DFT results

Within r²SCAN, RuAuZn2 (#123) (remark: without LO-TO splitting) is found to have a maximum zone-center phonon frequency (no LO-TO splitting) of 227 cm⁻¹.